According to TASK, H interstitial near the interface of SiO2 on the (0001) and (000-1) faces of 4H-SiC, model 3 (2.0 Å deep in amorphous SiO2, counted from interface 2 (C face (000-1) of 4H-SiC), coordinated by 1 C at charge +1, by 1 C at charge -1) (remark: one site in one model; shallow levels aren't counted; includes a wider rearrangement of the stack; its depth differs with its charge) has a most stable defect charge state at the valence-band edge of 4H-SiC of 1 e and a stable charge state for EF at the 4H-SiC conduction band minimum of -1 e.